According to DFT (PBEsol), the CuBa₂LiP₂ (11-20) surface (No. 187) (10.7 Å film) has a surface energy per unit area of 0.77 J m-2.
According to HSE03, the (110) surface of MgSc2Ir (P4/mmm) (8.8 Å film) (remark: doubtful: it includes the strain energy of another functional's geometry) has a surface energy per unit area of 1.16 J m-2.
At the vdW-DF-cx level, the Y₂MgBaO₅ (100) surface (No. 71) (3.8 Å film) (remark: doubtful: it includes the strain energy of another functional's geometry) shows a surface energy per unit area of 1.32 J m-2.
At the r2SCAN meta-GGA level, the Nb₃TiCN₃ (11-20) surface (No. 160) (7.7 Å film) (remark: doubtful: it includes the strain energy of another functional's geometry) shows a surface energy per unit area of 2.63 J m-2.
According to HISS, the Ga₂In₂P₃As (11-20) surface (No. 156) (10.1 Å film) (remark: doubtful: it includes the strain energy of another functional's geometry) has a surface energy per unit area of 0.59 J m-2.
According to DFT (PBEsol), the Co₄LaCaGe₄ (101) surface (No. 123) (14.8 Å film) has a surface energy per unit area of 1.62 J m-2.
At the DFT (PBEsol) level, the ZnTlCl₃ (001) surface (No. 12) (19.4 Å film) shows a surface energy per unit area of 0.05 J m-2.
According to r2SCAN+rVV10, the PbLiCsSe₂ (010) surface (No. 12) (9.0 Å film) has a surface energy per unit area of 0.28 J m-2.
At the SevenNet-l3i5 (machine-learned potential) level, the (110) surface of Ti3TaNb (C2/m) (12.8 Å film) shows a surface energy per unit area of 1.65 J m-2.
At the HSE06 hybrid DFT level, the α-dimagnesium tricarbide (001) surface (5.6 Å film) shows a surface energy per unit area of 1.10 J m-2.
According to DFT (PBEsol), the HgCd₂SSe₂ (11-20) surface (No. 156) (6.4 Å film) has a surface energy per unit area of 0.33 J m-2.
According to BEEF-vdW, the ordered Ba₀.₅Sr₀.₅Au₂ (100) surface (No. 71) (7.1 Å film) (remark: doubtful: it includes the strain energy of another functional's geometry) has a surface energy per unit area of 0.64 J m-2.